DFT results

1. GdPtSi, (110) film, about 7 Å thick, with Au for the outermost Pt: HSEsol calculated band gap 0.00 eV
2. Ca2FeMoO6 (P21/c): PBEsol+DMFT calculated band gap 0.00 eV
3. Ba2SrMgSi2 (Pmc2_1, no. 26): TASK calculated band gap 0.69 eV
4. RhPt4Al5 (101) surface (P4/m, no. 83), 11.3 Å slab: DFT-PBEsol calculated band gap 0.00 eV
5. CdPo (110) surface (F-43m, no. 216), 7.1 Å slab: N12-SX calculated band gap 1.54 eV
6. InSbS2Se (P21/m), sheet, 2 layers: r2SCAN+D3(BJ)-ATM calculated band gap 1.68 eV
7. SrMg5In2 (010) surface (Immm, no. 71), 8.7 Å slab: HSEsol calculated band gap 0.00 eV
8. LaTiSb2 (P4/nmm): DFT-HSE06 calculated band gap 0.00 eV
9. BaZnBiSb (100) surface (I4/mmm, no. 139), 6.8 Å slab: HISS calculated band gap 0.00 eV
10. ScPdAg (I4mm), (110) surface, 9.7 Å film: DFT-HSE06 calculated band gap 0.00 eV
11. Cs2RbTaS2Se2 (Fmm2, no. 42): DFT-HSE06 calculated band gap 3.33 eV
12. LaHCl2 (Cmcm, no. 63): DD-r2SCANH+SOC calculated band gap 7.06 eV